Computed values

r2SCAN+D3(BJ) run on Zr₃Ti₄As₄ (space group #71), V_Zr⁰ (11-fold site), 33-atom simulation cell finished: density of electronic states g(E) within roughly 0.4 eV on either side of the Fermi level = 0.653 states/eV per atom
vdW-DF-C09 run on NaLiMnIBr₃ (space group #1) finished: harmonic mean of the directional hole effective masses = 2.910 m0, max. atomic spin moment m_s = 4.457 μB
optPBE-vdW run on L21 FeCo₂Ga, Rh_Fe, site fraction 1/8 (remark: doubtful: it includes the strain energy of another functional's geometry) finished: substitution energy E_sub = 0.70 eV
r2SCAN run on Hg₇Se₂Te₅ (space group #8), Sb_Se (site 1 of 2), site fraction 1/6 finished: length of lattice vector a = 7.940 Å, lattice constant b = 4.577 Å, mean dopant-site bond length (CN = 4) = 2.734 Å, change in cell volume per atom = 0.499 %
HSE06 run on MgHfZrZn (space group #99), (110) surface plane, t_film = 10.9 Å finished: computed energy gap = 0.00 eV
LDA run on GeSe, Al_Ge in a sheet, dopant: Al, 11.1% (remark: doubtful) finished: work function Φ = 3.80 eV
HSE06 run on BaPdZnAl (space group #160), (112̄0) surface plane, t_film = 8.7 Å finished: work function Φ = 2.57 eV
HSE06 run on WCl₄ (space group #12), Clᵢ⁰, 40-atom simulation cell finished: computed electronic gap between occupied and empty levels = 0.819 eV, total magnetization of the cell = 1 μB, max. atomic spin moment m_s = 0.341 μB
SevenNet-0 (machine-learned potential) run on Zn₃Al (space group #166), (112̄0) surface plane, t_film = 5.6 Å finished: specific surface energy = 0.76 J m⁻²
GAM run on LaPd₅Ag₂ (space group #139) finished: density of electronic states g(E) within roughly 0.2 eV on either side of the Fermi level = 0.233 states/eV per atom
PBEsol+DMFT run on Zr3CoAl3Sn2 (space group P-62m), (10-10) surface, 12.1 Å film finished: largest long-lived d-shell local moment in the paramagnetic state = 0.236 μB, largest unscreened (instantaneous) d-shell local moment = 1.410 μB, mass enhancement m*/m = 1.133
r2SCAN run on Hf2Sb (space group I4/mmm) finished: density of electronic states g(E) within roughly 0.2 eV on either side of the Fermi level = 0.790 states/eV per atom, avg. Fermi velocity v_F = 3.154 10⁵ m/s
r2SCAN run on SiO₂ (space group #9), Ge_Si (site 2 of 2), site fraction 1/16 finished: substitution energy E_sub = 3.95 eV
r2SCAN run on MoNi₂ (space group #139), (001) surface plane, t_film = 16.1 Å finished: density of electronic states g(E) within roughly 0.2 eV on either side of the Fermi level = 0.998 states/eV per atom
HSE06 run on Nb₁₅In (space group #221), In_Nb⁰ (site 2 of 4), 32-atom supercell, In-rich conditions (remark: doubtful: it includes the strain energy of another functional's geometry) finished: energy of formation = -0.29 eV
r2SCAN run on MoGeSi (space group #123), (110) surface plane, t_film = 9.2 Å finished: work function Φ = 4.21 eV
PET-OMat-S (machine-learned potential) run on SrTiIr (space group #129), Mo_Ti, site fraction 1/8 finished: substitution energy E_sub = 1.68 eV
HSE06 run on δ′-NbN (space group P63/mmc), In substituting for Nb, 1 in 18 (remark: doubtful: it includes the strain energy of another functional's geometry) finished: substitution energy E_sub = 5.44 eV
r2SCAN run on Cs₂MgSnTe₄ (space group #121) finished: enthalpy of formation = -0.95 eV atom⁻¹
PBEsol run on LiMgPdSn-type TiFeCoSn, (110) surface plane, t_film = 4.2 Å finished: density of electronic states g(E) within roughly 0.2 eV on either side of the Fermi level = 0.947 states/eV per atom, spin polarisation near the Fermi level = -34.78 %, max. atomic spin moment m_s = 0.375 μB
MS-PBEl run on Ni4Bi2Sb2As3P (space group P1) (remark: doubtful: it includes the strain energy of another functional's geometry) finished: enthalpy of formation = -0.17 eV atom⁻¹
r2SCAN run on CdZnTe₂ (space group #5), Sb_Te (next to 2 Cd and 2 Zn), dopant: Sb, 8.33% finished: length of lattice vector a = 6.275 Å, lattice constant b = 19.29 Å, lattice parameter c = 6.279 Å, mean dopant-site bond length (CN = 4) = 2.692 Å, change in cell volume per atom = -0.332 %
r2SCAN run on In₈P₃Sb₅ (space group #99), S_P (site 1 of 3), site fraction 1/6 finished: density of electronic states g(E) within roughly 0.4 eV on either side of the Fermi level = 0.359 states/eV per atom
r2SCAN+SOC run on CaMgBi (space group #139), (100) surface plane, t_film = 9.0 Å finished: work function Φ = 3.60 eV
PBEsol run on MgCd4Se2Te3 (space group R3m), (11-20) surface, 8.9 Å film finished: electron affinity = 4.05 eV
PBEsol run on WAu₄ (space group #87) finished: atomic volume = 16.6 Å^3/atom
PET-OMat-S (machine-learned potential) run on Nb3MoRu2 (space group P4/mmm) finished: second-order elastic constant C44 = 65.84 GPa, Voigt-Reuss-Hill Poisson ratio ν_VRH = 0.353, longitudinal sound velocity v_l (polycrystalline) = 5.676 km s⁻¹, shear sound speed (polycrystalline) = 2.706 km s⁻¹, θ_D^el = 356.7 K
HISS run on Pt2ZnGa2 (space group P-3m1) finished: density of electronic states g(E) within roughly 0.4 eV on either side of the Fermi level = 0.239 states/eV per atom, shear modulus (VRH average) = 55.68 GPa, Hill-averaged Young's modulus = 149.5 GPa, second-order elastic constant C11 = 220.8 GPa, second-order elastic constant C12 = 104.3 GPa, second-order elastic constant C13 = 126.0 GPa
LDA run on Mg₆InGa₅ (space group #12), (010) surface plane, t_film = 19.3 Å (remark: doubtful: it includes the strain energy of another functional's geometry) finished: specific surface energy = 0.89 J m⁻²
r2SCAN run on Y₆Ge₂Se₃S (space group #2), S_Ge⁰, 36-atom simulation cell finished: density of electronic states g(E) within roughly 0.4 eV on either side of the Fermi level = 0.305 states/eV per atom
SCAN+rVV10 run on NaIO3 (space group Pnma), (100) surface, 12.8 Å film finished: ionization energy = 7.25 eV
r2SCAN+D3(BJ) run on Mo4S5Te3 (space group Pm), neutral Mo-on-Te antisite (site 1 of 3), 24-atom cell finished: mean outward NN displacement Δr around the defect = -0.079 Å, maximum atomic displacement in the host lattice = 0.116 Å